First-principles data

| formula | symmetry | system | measured | functional | remark | result |
|---|---|---|---|---|---|---|
| L12 PdCu3 | - | +1.5% [110] uniaxial strain, lateral dimensions fixed | unstrained PdCu3 (Fm-3m): band gap = 0 eV (a metal, no gap) | OFR2 | - | calculated band gap 0.00 eV |
| MoTiSiC3 | P3m1, trigonal | - | - | MS-PBEl | - | V/N 12.2 A^3/atom |
| C3F3BrN2S3 | P2_1/m, monoclinic | - | - | SevenNet-l3i5+D3(BJ) (machine-learned potential) | doubtful: it relaxed to a cell whose proportions differ from the given one's by over 8% | V/N 17.1 A^3/atom |
| Ba2Sc2O5 | C2/m, monoclinic | at the lattice parameters of Sr2Sc2O5 | - | PBEsol | - | calculated lowest direct bandgap 3.456 eV |
| y-YPS | - | under biaxial strain of +1% in the (010) plane | - | HSE06 | - | calculated lowest direct bandgap 7.111 eV |
| CaInBr6 | Fm-3m, cubic | - | - | r2SCAN | - | V/N 42.3 A^3/atom |
| Y4SiGeTe2 | Imma, orthorhombic | Imma configuration, 62% heteroatomic pairs | - | MS-PBEl | doubtful: it includes the strain energy of another functional's geometry | formation energy from the elements -1.17 eV atom⁻¹ |
| CeAg3As2 | P-3m1 | on the lattice of CeAg3Sb2 | - | r2SCAN | - | DOS within ~0.2 eV of EF 1.344 states/eV per atom; electron spin polarization in an energy window around EF 97.69 %; maximum local spin moment 0.912 Bohr magnetons |
| IrMo4Al5 | P4/mmm, tetragonal | - | - | PBEsol | - | formation energy from the elements -0.19 eV atom⁻¹ |
| Ta5W4 | I4/mmm, tetragonal | - | - | PBEsol | - | V/N 16.7 A^3/atom |
| Ta3Nb4 | I4/mmm, tetragonal | - | - | MACE-MPA-0 (machine-learned potential) | - | V/N 18.3 A^3/atom |
| L12 CoNi3 | - | - | - | PET-OMat-S (machine-learned potential) | doubtful: the cell is unstable against strain in DFT | G_Hill 94.61 GPa; E_VRH 243.3 GPa; C11 266.9 GPa; C12 150.8 GPa; C44 131.2 GPa; Poisson's ratio (Hill) 0.286 |
| NbNi3 | R-3m | - | - | r2SCAN | - | density ρ 9.252 g/cm³; average nearest-neighbour interatomic distance 2.511 Å; lattice parameter a 5.093 Å; c-axis lattice parameter 19.35 Å; shortest interatomic distance involving Ni 2.474 Å |
| Ni5Ag2Sn | I4/mmm | - | - | HSE06 | - | V/N 13.2 A^3/atom |
| C10H8I2N2Pt | C2/c | at 2 GPa | - | HSE03 | - | calculated lowest direct bandgap 2.175 eV |
| Cd6S2Se3Te | Cm, monoclinic | - | - | r2SCAN | - | reciprocal of the direction-averaged inverse hole effective mass 0.316 mₑ |